First-principles data

Al2 Mo1 Ti3 in P-3m1
functional: r2SCAN
bulk elastic modulus: 146 GPa

K1 O5 Os1 Sr2 in Immm
functional: r2SCAN
average K Bader charge: 0.84 e
average Sr Bader charge: 1.57 e
average Os Bader charge: 2.30 e
average O Bader charge: -1.26 e